HSE06 on r2SCAN geometries predicts that an O atom (bonded to 1 In, 1 Ga and 1 Zn; 3.71 Å from the defect) at an O vacancy holding one H (charge +1; as H on metal; the missing O was bonded to 1 In, 1 Ga and 1 Zn; nearest metals In at 2.1 Å, Zn at 2.4 Å, Ga at 3.3 Å, In at 3.5 Å and Zn at 3.7 Å) in low-density non-crystalline InGaZnO4 (mass density 5.24 g/cm³) (remark: such values missed their lab check; a learned potential made the glass; includes a lasting rearrangement of the glass) has a NQCC C_Q for ¹⁷O of 5.92 MHz.
r2SCAN gives an O atom (bonded to 4 In; 2.86 Å from the defect) at an O vacancy holding two H (charge 0; as two H on metals; the missing O was bonded to 2 In and 2 Zn; nearest metals Zn at 1.8 Å, In at 2.2 Å, In at 2.4 Å, Zn at 3.0 Å and Ga at 3.4 Å) in amorphous mixed oxide of indium, gallium and zinc in the atomic proportions 1:1:2 (remark: such values missed their lab check; a learned potential made the glass; the sign means little, as η is near 1) a NQCC C_Q for ¹⁷O of -1.10 MHz and an EFG asymmetry parameter η of 0.91.
LAK on r2SCAN geometries predicts that an O atom (bonded to 3 In and 1 Zn; to 2 In and 1 Zn without the defect; 3.70 Å from the defect) at an O vacancy (charge +2; the missing O was bonded to 1 In, 1 Ga and 1 Zn; nearest metals Ga at 2.1 Å, Zn at 2.1 Å, In at 2.3 Å, In at 3.7 Å and In at 3.8 Å) in amorphous mixed oxide of indium, gallium and zinc in the atomic proportions 2:1:1 (remark: such values missed their lab check; a learned potential made the glass) has a NQCC C_Q for ¹⁷O of 4.65 MHz.
r2SCAN gives an O atom (bonded to 1 Ga and 2 Zn; 3.81 Å from the defect) at an O vacancy (charge 0; the missing O was bonded to 1 In, 1 Ga and 2 Zn; nearest metals Ga at 1.7 Å, Zn at 1.7 Å, Zn at 1.9 Å, In at 2.8 Å and Ga at 3.5 Å) in amorphous mixed oxide of indium, gallium and zinc in the atomic proportions 1:3:6 (remark: such values missed their lab check; a learned potential made the glass) a NQCC C_Q for ¹⁷O of 5.56 MHz and an EFG asymmetry parameter η of 0.29.
HSE06 on r2SCAN geometries gives an O atom (bonded to 2 In and 2 Zn at 1.99 to 2.18 Å) (the higher in coupling of 2 such) in amorphous In-Zn oxide (In:Zn = 1:3) (defect-free, quenched sample 3) (remark: such values missed their lab check; a learned potential made the glass) a NQCC C_Q for ¹⁷O of 1.54 MHz.
r2SCAN gives an O atom (bonded to 2 In, 1 Ga and 1 Zn; 3.63 Å from the defect) at interstitial H (charge -1; as H on metal; nearest metals Zn at 1.9 Å, In at 1.9 Å, In at 2.1 Å, In at 3.2 Å and In at 3.3 Å) in amorphous mixed oxide of indium, gallium and zinc in the atomic proportions 2:2:1 (remark: such values missed their lab check; a learned potential made the glass; usually not the lowest form at this charge) a NQCC C_Q for ¹⁷O of -0.89 MHz and an EFG asymmetry parameter η of 0.48.
LAK on r2SCAN geometries predicts that an O atom (bonded to 1 Ga and 2 Zn; 3.77 Å from the defect) at an O vacancy holding two H (charge +2; as one H on metal and a hydroxyl; the missing O was bonded to 2 Ga and 1 Zn; nearest metals Ga at 1.9 Å, Ga at 2.0 Å, Zn at 2.9 Å, Ga at 3.3 Å and Ga at 3.3 Å) in amorphous In-Ga-Zn oxide (In:Ga:Zn = 1:3:2) (remark: such values missed their lab check; a learned potential made the glass) has a NQCC C_Q for ¹⁷O of 4.66 MHz.
HSE06 on r2SCAN geometries gives an O atom (bonded to 1 In, 1 Ga and 1 Zn; 1.60 Å from the defect) at interstitial H (charge +1; as a hydroxyl; nearest metals Ga at 2.5 Å, In at 2.5 Å, In at 2.6 Å, Ga at 2.7 Å and In at 2.8 Å) in amorphous mixed oxide of indium, gallium and zinc in the atomic proportions 4:2:3 (remark: such values missed their lab check; a learned potential made the glass) a NQCC C_Q for ¹⁷O of -2.66 MHz.